Q: What does r²SCAN+rVV10 give for Rb$_3$LiNp$_3$Se$_8$ in R-3m?
A: The mean Bader basin volume (Rb) is 29.3 Å³, the mean Bader basin volume (Li) is 4.3 Å³, the mean Bader basin volume (Np) is 20.4 Å³ and the mean Bader basin volume (Se) is 39.0 Å³.

Q: What does r²SCAN+rVV10 give for C$_{10}$H$_{18}$N$_8$NiO$_2$ in P-1?
A: The mean Bader basin volume (Ni) is 13.1 Å³, the mean Bader basin volume (C) is 7.6 Å³, the mean Bader basin volume (O) is 15.0 Å³, the mean Bader basin volume (N) is 12.0 Å³ and the mean Bader basin volume (H) is 6.0 Å³.